HgVO3 (space group C2/m) by r²SCAN, of the electrons alone, at long wavelengths → birefringence 0.371, refractive index 2.366
ordered K0.52Na0.48Cl (space group No. 12) by r²SCAN+rVV10 → formation energy -2.18 eV per atom
KZn2F5 (space group Cmmm) by r²SCAN → volume 12.8 Å³ per atom
ordered Ba0.5Ca0.5O2 (space group No. 12) by r²SCAN+rVV10 → formation energy -2.13 eV per atom
chalcopyrite AgAlSe2 by r²SCAN+rVV10 → change of the mean refractive index with pressure 3.48 10⁻³ per GPa, largest stress-optic coefficient 43.91 per TPa, largest acousto-optic figure of merit for longitudinal sound 5.41 10⁻¹⁵ s³/kg, largest Brillouin figure n⁷p²/ρv 253 10⁻⁹ m² s/kg
Mg4P2Te (space group No. 166) by HSE06 → calculated least direct gap 1.28 eV, density 2.65 g/cm³
LuAlN2 (space group P3m1) by r²SCAN+rVV10 → formation energy -1.64 eV per atom
CsGaTe2 (space group No. 15) by HSE06 → calculated least direct gap 2.29 eV, calculated band gap with spin-orbit coupling 2.09 eV
Ti3InH (space group No. 166) by r²SCAN → calculated band gap 0.00 eV
ThIrB (space group P21/c) by PBE → volume 18.4 Å³ per atom
PbHgF6 (space group No. 148) by r²SCAN → volume 16.0 Å³ per atom
Sc2CS (space group No. 166) by r²SCAN+rVV10 → formation energy -1.58 eV per atom